Computed values

- full-Heusler Co$_2$FeGe (211): r²SCAN γ$_{surf}$ 2.26 J/m²
- LiCuO$_2$ (I4$_1$/a, No. 88): r2SCAN+U calculated band gap 0.78 eV